Computed values

a photovoltaic cell's simulation (drift-diffusion from r²SCAN and HSE06, with an input set by hand) run on monoclinic TaBiBa2O6, light: sun, lifetime: 1, gap: HSE06, bands: semilocal, hole mobility: 0.98 (remark: with an input set by hand) finished: solar cell efficiency = 2.31 %, Voc under sunlight = 2.13 V, Jsc/Pin under sunlight = 15 mA/W, fill factor under solar illumination = 73 %